DFT results

1. SrNi₂Si₂ in I4/mmm: optB86b-vdW density of states within about 0.4 eV of the Fermi energy 0.591 states/eV per atom
2. 1T-palladium ditelluride: DFT-LDA density of states within about 0.4 eV of the Fermi energy 0.482 states/eV per atom
3. TiW₅Al₂C₄ in P3m1: mBEEF density of states within about 0.4 eV of the Fermi energy 0.587 states/eV per atom
4. IrRhPt₁₀ in I4/mmm, at p = 4.5 GPa: HSE06 hybrid DFT density of states within about 0.4 eV of the Fermi energy 1.091 states/eV per atom
5. HfPd₂Pt in P4/mmm: rSCAN density of states within about 0.4 eV of the Fermi energy 0.321 states/eV per atom
6. SrYGa₄ in F4̄3m: r2SCAN meta-GGA density of states within about 0.4 eV of the Fermi energy 0.450 states/eV per atom, highest phonon frequency at q = 0 for the cell used in the calculation 210.0 cm-1
7. RbRuO₃ in R3̄m: TPSS density of states within about 0.4 eV of the Fermi energy 0.365 states/eV per atom
8. Sc2Nb2SnGe in Imma: TM density of states within about 0.4 eV of the Fermi energy 0.764 states/eV per atom
9. NbVNi₂ in Imma: DFT (PBEsol) density of states within about 0.4 eV of the Fermi energy 0.866 states/eV per atom, Voigt–Reuss–Hill shear modulus 53.58 GPa, polycrystalline Young's modulus (Hill) 148.3 GPa, highest phonon frequency at q = 0 for the cell used in the calculation 279.1 cm-1, formation energy referenced to the P4/nmm phases of NbNi and VNi 35.37 meV per atom, ν (Hill average) 0.384
10. Sc₂InP in C2/m: DFT (PBEsol) density of states within about 0.4 eV of the Fermi energy 0.541 states/eV per atom, highest phonon frequency at q = 0 for the cell used in the calculation 363.2 cm-1
11. W₂Mo₂Si₇Ge in I4mm: HSE06 hybrid DFT density of states within about 0.4 eV of the Fermi energy 0.066 states/eV per atom, formation energy referenced to the P4/mmm phases of WMoGe₄ and WMoSi₄ 8.287 meV per atom
12. CoNi₃Ga₄Ge₄ in I4̄2m, -1.2% uniaxial deformation along [110]: DFT-LDA density of states within about 0.4 eV of the Fermi energy 0.495 states/eV per atom